Computed values

- monoclinic KLi$_{2}$PaBr$_{8}$ [C2/m]: r2SCAN+rVV10 shifted to the HSE06 gap computed E$_{onset}$ − E$_{g}$ 0.33 eV, direct absorption onset at α = 10 μm⁻¹ 3.52 eV, α$_{direct}$ at λ = 589 nm 0.00 per μm, theoretical maximum power conversion efficiency of a 0.5 μm thick solar cell from direct absorption 4.5 %
- LaSnSe [I4/mmm]: r2SCAN+rVV10 La 5d electron count per atom (filled states) 1.9, La 4f electron count per atom (filled states) 0.2, La 4f-band center vs. E$_{F}$ (occupied states) -1.88 eV, Sn 5s electron count per atom (filled states) 1.4, Sn 5s-band center vs. E$_{F}$ (occupied states) -6.94 eV, Sn 5p electron count per atom (filled states) 2.7
- HfFeC [P-62m]: r2SCAN bare Drude plasma energy 2.61 eV, ħω of the lowest plasmon 21.74 eV, fraction of incident sunlight absorbed by an opaque specimen 51 %, visible light transmittance of a 10 nm film 27 %, mean interband ε″ (800–2500 nm) 25
- triclinic Ta$_{2}$Te$_{4}$O$_{13}$ [P-1]: r2SCAN mean Bader atomic volume of tantalum 9.0 Å3, mean Bader atomic volume of tellurium 17.0 Å3, mean Bader atomic volume of oxygen 14.7 Å3
- monoclinic Nb$_{2}$Mo$_{4}$Al$_{3}$C$_{3}$ [C2/c]: r2SCAN Nb 4d PDOS at E$_{F}$ (states/eV/Nb atom) 0.85, Mo 4d PDOS at E$_{F}$ (states/eV/Mo atom) 1.24, Al 3p PDOS at E$_{F}$ (states/eV/Al atom) 0.14, C 2p PDOS at E$_{F}$ (states/eV/C atom) 0.089
- hexagonal RbZnSb [P-6m2]: r2SCAN+rVV10 hole eff. mass (ab plane) 0.25 m_e, hole effective mass along [001] 6.8 m_e
- triclinic C$_{10}$H$_{10}$F$_{6}$N$_{2}$PPd [P-1]: r2SCAN+rVV10 mean Bader atomic volume of nitrogen 16.2 Å3, mean Bader atomic volume of hydrogen 5.6 Å3, mean Bader atomic volume of palladium 18.1 Å3, mean Bader atomic volume of carbon 9.5 Å3, mean Bader atomic volume of phosphorus 2.1 Å3, mean Bader atomic volume of fluorine 14.6 Å3
- triclinic Na$_{2}$NiVS$_{4}$ [P-1]: r2SCAN magnetic moment 0.00 μB/atom